La5GaSe8 (I-4) by r2SCAN with spin–orbit coupling -> intrinsic electron or hole concentration at 900 K 3.4e+16 cm⁻³